Calculated properties

When a (100)-oriented surface of Ca₂MgRh₂ [P4/mbm] (10.4 Å slab) is calculated with LDA, the DOS near EF (about ±0.2 eV) is 0.499 states/eV per atom. When a (100) surface slab of Pt₅Ag₆ (~9 Å thick ({211} of the parent cubic lattice), outermost Pt replaced by Pd) is calculated with HSE06, the DOS near EF (about ±0.2 eV) is 0.347 states/eV per atom. When a (001)-oriented surface of Sc₄BBi₂ [I4/mmm] (7.5 Å slab) is calculated with PBEsol, the DOS near EF (about ±0.2 eV) is 0.780 states/eV per atom. We ran WC on a (001)-oriented surface of AuAl [P4/nmm] (10.5 Å slab) (remark: doubtful) and found that its DOS near EF (about ±0.2 eV) is 0.268 states/eV per atom. When a (001)-oriented surface of Nb₂W₂Mo₃ [C2/m] (7.0 Å slab) is calculated with PBEsol (remark: doubtful), the DOS near EF (about ±0.2 eV) is 0.924 states/eV per atom. We ran PBEsol on Ag2CuIn4 [C2/m] and found that its DOS near EF (about ±0.2 eV) is 0.370 states/eV per atom. When a (001)-oriented surface of Sc₂CrC₂ [C2/m] (5.5 Å slab) is calculated with PBEsol, the DOS near EF (about ±0.2 eV) is 0.738 states/eV per atom. When a (110)-oriented surface of HfRhNiSn [F4̄3m] (6.7 Å slab) is calculated with OFR2, the DOS near EF (about ±0.2 eV) is 0.654 states/eV per atom. When a (110) surface slab of TiTaWAl (t ≈ 12 Å, outermost Al atoms replaced with Cu) is calculated with SOGGA, the DOS near EF (about ±0.2 eV) is 0.742 states/eV per atom. When a (110)-oriented surface of ScTiPd₂ [P4/mmm] (8.9 Å slab) is calculated with PBEsol, the DOS near EF (about ±0.2 eV) is 1.117 states/eV per atom. When the (100) surface of ScGeO [P4/nmm] (5.5 Å film) is calculated with mBEEF (remark: doubtful), the DOS near EF (about ±0.2 eV) is 0.216 states/eV per atom. When a (110) film of VPd2Cu (about 8 Å thick, with Au for the outermost Cu) is calculated with PBEsol, the DOS near EF (about ±0.2 eV) is 0.877 states/eV per atom. When a (112̄0)-oriented surface of FePt₂Ni₂ [R3m] (6.6 Å slab) is calculated with r²SCAN+rVV10, the DOS near EF (about ±0.2 eV) is 0.687 states/eV per atom, the spin polarization ratio near the Fermi energy is -53.18 % and the largest single-site spin moment (m_max) is 3.320 Bohr magnetons. We ran r²SCAN+SOC on the (100) surface of MgAg3ZnGa [P21/m] (7.4 Å film) (remark: doubtful) and found that its DOS near EF (about ±0.2 eV) is 0.380 states/eV per atom. When a (110)-oriented surface of Ta₃W₄Cr [P4/mmm] (8.9 Å slab) is calculated with r2SCAN (remark: doubtful), the DOS near EF (about ±0.2 eV) is 0.666 states/eV per atom. When a (112̄0)-oriented surface of Zr₂BTe [P6₃/mmc] (9.0 Å slab) is calculated with r2SCAN, the DOS near EF (about ±0.2 eV) is 0.350 states/eV per atom.